Computed values

Within DFT (r2SCAN), KSbP2S6 [P21, No. 4] is found to have a Vzz(K) of -0.43 ×10²¹ V/m², a η of the EFG at K of 0.69, a size of the K NMR quadrupolar coupling CQ of 0.622 MHz, a highest nuclear quadrupole resonance frequency of potassium of 0.334 MHz, a Vzz(Sb) of -16.3 ×10²¹ V/m² and a η of the EFG at Sb of 0.12.
Within r2SCAN+rVV10, Tl2Na2P2Se6 [C2/m, No. 12] is found to have a Vzz(P) of -0.147 ×10²¹ V/m² and a η of the EFG at P of 0.56.
Ca2CrAl3 intermetallic [P63/mmc, No. 194] was studied in DFT (r2SCAN), where its Vzz(Ca) equals 1.38 ×10²¹ V/m², its η of the EFG at Ca equals 0.19, its size of the Ca NMR quadrupolar coupling CQ equals 1.36 MHz, its highest nuclear quadrupole resonance frequency of calcium equals 0.291 MHz, its Vzz(Cr) equals -0.88 ×10²¹ V/m² and its η of the EFG at Cr equals 0.70.
Ru2La2Ge2C [C2/m, No. 12] was studied in DFT (r2SCAN), where its Vzz(La) equals 5.83 ×10²¹ V/m², its η of the EFG at La equals 0.04, its size of the La NMR quadrupolar coupling CQ equals 29.1 MHz, its highest nuclear quadrupole resonance frequency of lanthanum equals 6.23 MHz, its Vzz(Ru) equals 1.98 ×10²¹ V/m² and its η of the EFG at Ru equals 0.96.
Within r2SCAN+rVV10, C11H10MoNO4Pt [P-1, No. 2] is found to have a Vzz(N) of -10.2 ×10²¹ V/m², a η of the EFG at N of 0.03, a size of the N NMR quadrupolar coupling CQ of 5.03 MHz, a highest nuclear quadrupole resonance frequency of nitrogen of 3.81 MHz, a Vzz(Mo) of -10.4 ×10²¹ V/m² and a η of the EFG at Mo of 0.97.
Within DFT (r2SCAN), Ag3TeSe [R32] is found to have a Vzz(Ag) of 4.46 ×10²¹ V/m², a η of the EFG at Ag of 0.09, a Vzz(Te) of 46.4 ×10²¹ V/m², a η of the EFG at Te of 0.00, a Vzz(Se) of 12.3 ×10²¹ V/m² and a η of the EFG at Se of 0.00.
strontium rhodium platinum antimonide (Sr2Rh3PtSb4) [P-4m2, No. 115] was studied in DFT (r2SCAN), where its Vzz(Sr) equals 0.56 ×10²¹ V/m², its η of the EFG at Sr equals 0.04, its size of the Sr NMR quadrupolar coupling CQ equals 4.12 MHz and its highest nuclear quadrupole resonance frequency of strontium equals 0.687 MHz.
Within DFT (r2SCAN), barium calcium hydride (Ba2CaH6) [P-3m1, No. 164] is found to have a Vzz(Ba) of -13.0 ×10²¹ V/m², a η of the EFG at Ba of 0.00, a size of the Ba NMR quadrupolar coupling CQ of 74.2 MHz, a highest nuclear quadrupole resonance frequency of barium of 37.1 MHz, a Vzz(Ca) of 2.84 ×10²¹ V/m² and a η of the EFG at Ca of 0.00.
Within r2SCAN+rVV10, aluminum sulfide (AlS) [R-3m, No. 166] is found to have a Vzz(Al) of -3.46 ×10²¹ V/m², a η of the EFG at Al of 0.00, a size of the Al NMR quadrupolar coupling CQ of 12.3 MHz, a highest nuclear quadrupole resonance frequency of aluminum of 3.68 MHz, a Vzz(S) of -4.68 ×10²¹ V/m² and a η of the EFG at S of 0.00.
Within DFT (r2SCAN), Hf5TaCo6 intermetallic [Immm, No. 71] is found to have a Vzz(Ta) of -1.87 ×10²¹ V/m², a η of the EFG at Ta of 0.42, a size of the Ta NMR quadrupolar coupling CQ of 143 MHz and a highest nuclear quadrupole resonance frequency of tantalum of 30.1 MHz.
scandium niobium oxide (ScNb2O6) [P21/c, No. 14] was studied in DFT (r2SCAN), where its Vzz(Sc) equals 3.70 ×10²¹ V/m², its η of the EFG at Sc equals 0.20, its size of the Sc NMR quadrupolar coupling CQ equals 19.7 MHz, its highest nuclear quadrupole resonance frequency of scandium equals 4.20 MHz, its Vzz(Nb) equals -2.91 ×10²¹ V/m² and its η of the EFG at Nb equals 0.43.
strontium zirconium selenide (Sr2ZrSe4) [Pbam, No. 55] was studied in r2SCAN+rVV10, where its Vzz(Sr) equals -4.15 ×10²¹ V/m², its η of the EFG at Sr equals 0.93, its size of the Sr NMR quadrupolar coupling CQ equals 30.6 MHz, its highest nuclear quadrupole resonance frequency of strontium equals 4.73 MHz, its Vzz(Zr) equals -8.46 ×10²¹ V/m² and its η of the EFG at Zr equals 0.25.
Within DFT (r2SCAN), strontium palladium gallium germanide (Sr3PdGa3Ge2) [P-62m, No. 189] is found to have a Vzz(Ge) of -19.8 ×10²¹ V/m², a η of the EFG at Ge of 0.00, a size of the Ge NMR quadrupolar coupling CQ of 94.0 MHz and a highest nuclear quadrupole resonance frequency of germanium of 15.7 MHz.
Within DFT (r2SCAN), Ni5P2 [Ibam] is found to have a Vzz(P) of -3.56 ×10²¹ V/m² and a η of the EFG at P of 0.23.
thallium strontium vanadium oxide (TlSrVO4) [P212121, No. 19] was studied in DFT (r2SCAN), where its Vzz(V) equals 2.50 ×10²¹ V/m², its η of the EFG at V equals 0.70, its size of the V NMR quadrupolar coupling CQ equals 3.14 MHz and its highest nuclear quadrupole resonance frequency of vanadium equals 0.638 MHz.
Sr8MgAu2 intermetallic [C2/m, No. 12] was studied in DFT (r2SCAN), where its Vzz(Mg) equals -1.00 ×10²¹ V/m², its η of the EFG at Mg equals 0.48, its size of the Mg NMR quadrupolar coupling CQ equals 4.80 MHz and its highest nuclear quadrupole resonance frequency of magnesium equals 1.38 MHz.